Computed values

Cl-covered Si(100)-p(2×1) with all dimers doubly occupied (one Cl per dimer Si), surface Si atom (bonded to Cl and 2 Si, and to S of the adsorbate; 1.9 Å below the adsorbate-free surface's top heavy atom; one of 2 alike) beside adsorbed atomic S, coverage 0.85 per nm² / r2SCAN+rVV10 (remark: a bond of the surface opens) / d_Si-Cl 2.04 Å / bonded Si–Si distance 2.34 Å / Si(surface)-S(adsorbate) bond distance 2.13 Å